Simulation summary

r²SCAN gives Pt on the Ga site (Pt$_\text{Ga}$) in CuAu-I ordered In$_{0.5}$Ga$_{0.5}$As in P$\bar{4}$m2 (an ordered alloy, in its lowest form at each charge) (remark: not checked against measurements) an Ω$_{rel}$ at q = 0 of -2.4 Å^3, a slope of the defect formation energy versus biaxial strain in the (001) plane (tensile positive) for charge state 0 of -82 meV/%, a minimum strain derivative of the defect formation energy over orientations, uniaxial tension along [100] of the tetragonal cell, charge state 0 of -73 meV/% and a strain coefficient of the formation energy (tension positive) for uniaxial loading along [100] of the tetragonal cell with free lateral relaxation, most positive over orientations, charge 0 of -7 meV/%. DD-r2SCAN predicts that W on Hf's site next to a vacancy of O in HfZrO4 in Pc (an ordered alloy, in its lowest form at each charge) (remark: the spin is unsure; not checked against measurements) has a relaxation volume ΔV$_{rel}$ of the +2 charge state, Fermi energy at the valence band edge of -5.3 Å^3, a relaxation volume for q = +2, E$_F$ at the CBM of -0.9 Å^3, a sensitivity of the defect formation energy to biaxial tensile strain in the (001) plane, charge state +2, electron chemical potential at the VBM of 38 meV/% and a formation energy change per unit tensile strain under [100] uniaxial stress, q = +2, E$_F$ at the valence band maximum of -38 meV/%. HSE06 gives a Pd interstitial defect (Pd$_\text{i}$) in alpha-Al$_2$O$_3$ in R$\bar{3}$c (in the lowest form on its migration path) (remark: not checked against measurements) a relaxation volume ΔV$_{rel}$ of the +2 charge state, Fermi energy at the valence band edge of 17.7 Å^3 and a relaxation volume for q = +2, E$_F$ at the CBM of 34.1 Å^3. r²SCAN gives S on C's site next to Ti on Si's site in 4H-SiC in P63mc (in its lowest form at each charge) (remark: not checked against measurements) a relaxation volume ΔV$_{rel}$ of the +2 charge state, Fermi energy at the valence band edge of 13.7 Å^3, a relaxation volume for q = +2, E$_F$ at the CBM of 14.4 Å^3, a sensitivity of the defect formation energy to biaxial tensile strain in the (001) plane, charge state +2, electron chemical potential at the VBM of -564 meV/% and a formation energy change per unit tensile strain under [100] uniaxial stress, q = +2, E$_F$ at the valence band maximum of -226 meV/%. r²SCAN predicts that the Si–Si complex (Si$_\text{As}$–Si$_\text{As}$) in GaAs (in its lowest form at each charge) has an Ω$_{rel}$ at q = 0 of -2.1 Å^3, a biaxial strain coefficient of the defect formation energy ((001) plane, tensile positive), lowest value over all orientations, charge state 0 of -17 meV/%, a max. slope of formation energy vs. (001) biaxial tensile strain across orientational variants of the defect, charge 0 of 68 meV/%, a rate of change of the formation energy with uniaxial-stress tensile strain along [110], q = 0, lowest value over orientations of -35 meV/% and a dE_f/dε for uniaxial stress ∥ [110] (ε > 0 in tension, q = 0, max. over orientations) of 102 meV/%. HSEsol predicts that F on O's site next to Lu on Hf's site in monoclinic HfO2 in P21/c (in its lowest form at each charge) (remark: not checked against measurements) has a relaxation volume ΔV$_{rel}$ of the -1 charge state, Fermi energy at the valence band edge of 8.9 Å^3 and a relaxation volume for q = -1, E$_F$ at the CBM of 7.1 Å^3. HSE06 gives the Y–Ge complex (Y$_\text{Zr}$–Ge$_\text{Zr}$) in baddeleyite (ZrO$_2$) (in its lowest form at each charge) (remark: the pair may not be bound; not checked against measurements) a relaxation volume ΔV$_{rel}$ of the -3 charge state, Fermi energy at the valence band edge of 15.5 Å^3, a relaxation volume for q = -3, E$_F$ at the CBM of 17.2 Å^3, a sensitivity of the defect formation energy to biaxial tensile strain in the (001) plane, charge state -3, electron chemical potential at the VBM of -360 meV/% and a formation energy change per unit tensile strain under [100] uniaxial stress, q = -3, E$_F$ at the valence band maximum of -197 meV/%. DD-r2SCAN gives the vacancy–Hf complex (V$_\text{Al}$–Hf$_\text{Al}$) in rhombohedral LaAlO$_3$ (in its lowest form at each charge) (remark: rough, as the host's stress is far from linear; not checked against measurements) a relaxation volume ΔV$_{rel}$ of the -2 charge state, Fermi energy at the valence band edge of 23.5 Å^3, a relaxation volume for q = -2, E$_F$ at the CBM of 26.2 Å^3, a sensitivity of the defect formation energy to biaxial tensile strain in the (001) plane, charge state -2, electron chemical potential at the VBM of -504 meV/%, a dE_f/dε for uniaxial stress ∥ [100] (ε > 0 in tension, q = -2, E$_F$ = E$_{VBM}$, min. over orientations) of -131 meV/% and a strain coefficient of the formation energy (tension positive) for uniaxial loading along [100] with free lateral relaxation, most positive over orientations, charge -2, Fermi level at E$_V$ of -111 meV/%. r²SCAN gives the vacancy–N complex (V$_\text{Mo}$–N$_\text{i}$) in tetragonal Mo$_5$Si$_3$ in I4/mcm (vacancy on the 16k Mo site, in a hole beside the vacant site) a point-defect relaxation volume from a 192-site supercell calculation of 1.5 Å^3, a separation between the defect atom and its nearest Si neighbour of 1.77 angstrom, a d(N–vac) of 2.04 angstrom and a Bader charge of the N defect atom of -2.12 e. HSE06 predicts that a Br interstitial defect (Br$_\text{i}$) in cubic CaF$_2$ in Fm$\bar{3}$m (in the lowest form on its migration path) (remark: not checked against measurements) has a relaxation volume ΔV$_{rel}$ of the +1 charge state, Fermi energy at the valence band edge of 34.8 Å^3 and a relaxation volume for q = +1, E$_F$ at the CBM of 47.0 Å^3. HSEsol predicts that the Y–La complex (Y$_\text{Hf}$–La$_\text{Hf}$) in zircon-type HfSiO$_4$ (in its lowest form at each charge) (remark: not checked against measurements) has a relaxation volume ΔV$_{rel}$ of the +1 charge state, Fermi energy at the valence band edge of 26.2 Å^3 and a relaxation volume for q = +1, E$_F$ at the CBM of 29.8 Å^3. HSEsol gives the Mg–Hf complex (Mg$_\text{Ga}$–Hf$_\text{Ga}$) in beta-Ga$_2$O$_3$ in C2/m (in its lowest form at each charge) (remark: not checked against measurements) an Ω$_{rel}$ at q = 0 of 10.4 Å^3, a slope of the defect formation energy versus biaxial strain in the (001) plane (tensile positive) for charge state 0 of -168 meV/% and a strain derivative of the defect formation energy under uniaxial tension along [100], charge state 0 of -41 meV/%. r²SCAN gives a P interstitial defect (P$_\text{i}$) in tetragonal Ru$_2$Al$_3$ in I4/mmm (most stable site, P next to 2 Al and 4 Ru) (remark: rough, from a coarse k-mesh) a defect relaxation volume of 21.6 Å^3. r²SCAN predicts that interstitial I in Pd in Fm-3m (another low site, I next to 7 Pd, 1.79 Å from the nearest ideal Pd site) (remark: run without spin, though r2SCAN would give the crystal moments; rough, from a coarse k-mesh) has a defect relaxation volume of 37.5 Å^3. r²SCAN predicts that the Sc–O complex (Sc$_\text{Al}$–O$_\text{N}$) in AlN (in its lowest form at each charge) (remark: not checked against measurements) has an Ω$_{rel}$ at q = 0 of 7.6 Å^3, a slope of the defect formation energy versus biaxial strain in the (001) plane (tensile positive) for charge state 0 of -171 meV/%, a rate of change of the formation energy with uniaxial-stress tensile strain along [100], q = 0, lowest value over orientations of -68 meV/% and a dE_f/dε for uniaxial stress ∥ [100] (ε > 0 in tension, q = 0, max. over orientations) of -54 meV/%. r2SCAN (VASP) gives Ni replacing Al at the coherent twin interface with (111) twin plane in cubic Al$_3$Sc in Pm$\bar{3}$m (a mirror twin) a relaxation volume Ω$_{rel}$ in the bulk-like region distant from the fault of -6.0 Å^3. DD-r2SCAN gives the Mg–F complex (Mg$_\text{Sc}$–F$_\text{O}$) in cubic Sc$_2$O$_3$ in Ia$\bar{3}$ (in its lowest form at each charge) (remark: the pair may not be bound; not checked against measurements) a relaxation volume ΔV$_{rel}$ of the -2 charge state, Fermi energy at the valence band edge of 4.2 Å^3, a relaxation volume for q = -2, E$_F$ at the CBM of 1.6 Å^3, a lower bound over defect orientations of the formation energy change per unit tensile biaxial strain in the (001) plane, charge -2, Fermi level at VBM of -58 meV/%, a (dE_f/dε_∥)_max over orientations, (001) biaxial strain, tension positive, q = -2, E$_F$ = E$_{VBM}$ of -51 meV/%, a dE_f/dε for uniaxial stress ∥ [110] (ε > 0 in tension, q = -2, E$_F$ = E$_{VBM}$, min. over orientations) of -38 meV/% and a strain coefficient of the formation energy (tension positive) for uniaxial loading along [110] with free lateral relaxation, most positive over orientations, charge -2, Fermi level at E$_V$ of -7 meV/%. r²SCAN predicts that P hopping between interstitial positions in cubic RhAl in Pm$\bar{3}$m (at the highest saddle for diffusion in three dimensions, P next to 3 Al and 2 Rh, host Al displaced off the lattice sites) (remark: rough, from a coarse k-mesh) has a defect relaxation volume of 25.6 Å^3. r²SCAN predicts that interstitial B next to a vacancy of Ru in RuSi in Pm-3m has a point-defect relaxation volume from a 216-site supercell calculation of 5.1 Å^3, a separation between the defect atom and its nearest Si neighbour of 1.84 angstrom, a d(B–vac) of 1.91 angstrom and a Bader charge of the B defect atom of -1.63 e. HSE06 gives Fe on the B site (Fe$_\text{B}$) in zinc-blende BAs (in its lowest form at each charge) (remark: not checked against measurements) a relaxation volume ΔV$_{rel}$ of the -1 charge state, Fermi energy at the valence band edge of 15.3 Å^3, a relaxation volume for q = -1, E$_F$ at the CBM of 16.4 Å^3, a lower bound over defect orientations of the formation energy change per unit tensile biaxial strain in the (001) plane, charge -1, Fermi level at VBM of -222 meV/%, a (dE_f/dε_∥)_max over orientations, (001) biaxial strain, tension positive, q = -1, E$_F$ = E$_{VBM}$ of -193 meV/%, a dE_f/dε for uniaxial stress ∥ [110] (ε > 0 in tension, q = -1, E$_F$ = E$_{VBM}$, min. over orientations) of -109 meV/% and a strain coefficient of the formation energy (tension positive) for uniaxial loading along [110] with free lateral relaxation, most positive over orientations, charge -1, Fermi level at E$_V$ of -95 meV/%. r²SCAN gives B hopping between interstitial positions in orthorhombic Mo$_2$C in Pbcn (at the highest saddle for diffusion along [001], B next to 6 Mo) (remark: rough, from a coarse k-mesh) a defect relaxation volume of 8.7 Å^3. r²SCAN predicts that the O–C complex (O$_\text{P}$–C$_\text{P}$) in InP (in its lowest form at each charge) has an Ω$_{rel}$ at q = 0 of -34.1 Å^3, a biaxial strain coefficient of the defect formation energy ((001) plane, tensile positive), lowest value over all orientations, charge state 0 of 116 meV/%, a max. slope of formation energy vs. (001) biaxial tensile strain across orientational variants of the defect, charge 0 of 140 meV/%, a rate of change of the formation energy with uniaxial-stress tensile strain along [110], q = 0, lowest value over orientations of 26 meV/% and a dE_f/dε for uniaxial stress ∥ [110] (ε > 0 in tension, q = 0, max. over orientations) of 92 meV/%. DD-r2SCAN gives Cr on the Zn site (Cr$_\text{Zn}$) in ZnO (in its lowest form at each charge) (remark: not checked against measurements) a relaxation volume ΔV$_{rel}$ of the +2 charge state, Fermi energy at the valence band edge of 5.4 Å^3, a relaxation volume for q = +2, E$_F$ at the CBM of 10.3 Å^3, a sensitivity of the defect formation energy to biaxial tensile strain in the (001) plane, charge state +2, electron chemical potential at the VBM of -88 meV/% and a formation energy change per unit tensile strain under [100] uniaxial stress, q = +2, E$_F$ at the valence band maximum of -24 meV/%. HSE06 predicts that the N–Bi complex (N$_\text{i}$–Bi$_\text{Si}$) in Si (in its lowest form at each charge) has a relaxation volume ΔV$_{rel}$ of the +2 charge state, Fermi energy at the valence band edge of 22.3 Å^3, a relaxation volume for q = +2, E$_F$ at the CBM of 16.6 Å^3, a lower bound over defect orientations of the formation energy change per unit tensile biaxial strain in the (001) plane, charge +2, Fermi level at VBM of -253 meV/%, a (dE_f/dε_∥)_max over orientations, (001) biaxial strain, tension positive, q = +2, E$_F$ = E$_{VBM}$ of -10 meV/%, a dE_f/dε for uniaxial stress ∥ [110] (ε > 0 in tension, q = +2, E$_F$ = E$_{VBM}$, min. over orientations) of -140 meV/% and a strain coefficient of the formation energy (tension positive) for uniaxial loading along [110] with free lateral relaxation, most positive over orientations, charge +2, Fermi level at E$_V$ of 65 meV/%. r²SCAN predicts that a B interstitial defect (B$_\text{i}$) in trigonal Ni$_2$Al$_3$ in P$\bar{3}$m1 (most stable site, B takes a site of Ni and pushes that atom out, B next to 8 Al and 3 Ni, host Ni displaced off the lattice sites) (remark: rough, from a coarse k-mesh) has a defect relaxation volume of -1.9 Å^3. HSE06 gives the Zn–Mn complex (Zn$_\text{Ga}$–Mn$_\text{Ga}$) in GaN (in its lowest form at each charge) (remark: not checked against measurements) an Ω$_{rel}$ at q = 0 of 1.1 Å^3, a slope of the defect formation energy versus biaxial strain in the (001) plane (tensile positive) for charge state 0 of -60 meV/%, a rate of change of the formation energy with uniaxial-stress tensile strain along [100], q = 0, lowest value over orientations of -57 meV/% and a dE_f/dε for uniaxial stress ∥ [100] (ε > 0 in tension, q = 0, max. over orientations) of -2 meV/%. HSE06 predicts that Mg on B's site in BN in F-43m (in its lowest form at each charge) (remark: not checked against measurements) has an Ω$_{rel}$ at q = 0 of 9.9 Å^3, a slope of the defect formation energy versus biaxial strain in the (001) plane (tensile positive) for charge state 0 of -390 meV/%, a rate of change of the formation energy with uniaxial-stress tensile strain along [110], q = 0, lowest value over orientations of -214 meV/% and a dE_f/dε for uniaxial stress ∥ [110] (ε > 0 in tension, q = 0, max. over orientations) of -180 meV/%. DD-r2SCAN predicts that a Ca interstitial defect (Ca$_\text{i}$) in cuprite (Cu$_2$O) (in the lowest form on its migration path) (remark: a rival form or path lies close; not checked against measurements) has a relaxation volume ΔV$_{rel}$ of the +2 charge state, Fermi energy at the valence band edge of 10.7 Å^3 and a relaxation volume for q = +2, E$_F$ at the CBM of 17.3 Å^3. DD-r2SCAN predicts that a vacancy of Sb next to interstitial H in zinc-blende GaSb in F-43m (in its lowest form at each charge) (remark: not checked against measurements) has an Ω$_{rel}$ at q = 0 of -16.7 Å^3, a biaxial strain coefficient of the defect formation energy ((001) plane, tensile positive), lowest value over all orientations, charge state 0 of 18 meV/%, a max. slope of formation energy vs. (001) biaxial tensile strain across orientational variants of the defect, charge 0 of 162 meV/%, a rate of change of the formation energy with uniaxial-stress tensile strain along [110], q = 0, lowest value over orientations of -8 meV/% and a dE_f/dε for uniaxial stress ∥ [110] (ε > 0 in tension, q = 0, max. over orientations) of 145 meV/%. DD-r2SCAN gives the Mg–C complex (Mg$_\text{Si}$–C$_\text{O}$) in α-quartz SiO$_2$ (in its lowest form at each charge) (remark: depends on the cell's size; not checked against measurements) a relaxation volume ΔV$_{rel}$ of the +1 charge state, Fermi energy at the valence band edge of -33.1 Å^3 and a relaxation volume for q = +1, E$_F$ at the CBM of -12.4 Å^3. r²SCAN gives Sr on La's site next to a vacancy of O in hexagonal La2O3 in P-3m1 (in its lowest form at each charge) (remark: not checked against measurements) an Ω$_{rel}$ at q = 0 of 5.0 Å^3. r²SCAN gives Sb on Si's site near Si on Co's site in cubic CoSi$_2$ in Fm$\bar{3}$m (remark: probably only metastable against splitting into two defects) a point-defect relaxation volume from a 192-site supercell calculation of 18.5 Å^3, a separation between the defect atom and its nearest Co neighbour of 2.38 angstrom and a Bader charge of the Sb defect atom of 0.25 e.